Calculations on the (111) facet of Zr-Sn compound ZrSn (space group Cmcm, orthorhombic) (slab: large) with r²SCAN yield an adsorption energy of F by r2SCAN of -1.90 eV.
Calculations on the (0001) surface of Ti5Pd2C4 (space group R-3m) (slab: large) with r²SCAN yield an adsorption energy of F by r2SCAN of 0.12 eV.
Calculations on CuSbTe(100) surface (space group Pnma, orthorhombic) (slab: large) with r²SCAN yield an adsorption energy of F by r2SCAN of 0.21 eV.
Calculations on B11 TiAg(001) surface with r²SCAN yield an adsorption energy of F by r2SCAN of -1.29 eV.
Calculations on the (100) facet of Co₂AlTe (cobalt aluminum telluride) (space group I4/mmm, tetragonal) (slab: large) with r²SCAN yield an adsorption energy of F by r2SCAN of -1.32 eV.
With r²SCAN, we obtain for the (11-1) facet of AgCu₂O₄ (silver copper oxide) (space group P2₁/c, monoclinic) an adsorption energy of F by r2SCAN of 0.60 eV.
With r²SCAN, we obtain for CrB-type ZrAl (space group Cmcm) (slab: large) (remark: −2.26 eV and −2.54 eV on other faces) an adsorption energy of F by r2SCAN of -2.93 eV.
With r²SCAN, we obtain for the (01-13) facet of Ta₄Pt₂C₃ (tantalum platinum carbide) (space group P-3m1, trigonal) (slab: large) an adsorption energy of F by r2SCAN of -2.19 eV.
Calculations on the (20-1) facet of Ag₃Cu₄O₈ (silver copper oxide) (space group P-1, triclinic) (slab: large) with r²SCAN yield an adsorption energy of F by r2SCAN of 0.95 eV.
With r²SCAN, we obtain for the (0001) facet of Pd₂Ti₄N₃ (palladium titanium nitride) (space group P-3m1, trigonal) (slab: large) an adsorption energy of F by r2SCAN of -0.05 eV.
With r²SCAN, we obtain for the (0001) facet of Co-Ni-Pt compound CoNi₃Pt₈ (space group P-3m1, trigonal) (slab: large) an adsorption energy of F by r2SCAN of 0.80 eV.
With r²SCAN, we obtain for the (110) facet of Ti₉Pt₂C₈ (titanium platinum carbide) (space group I4/mmm, tetragonal) an adsorption energy of F by r2SCAN of -1.97 eV.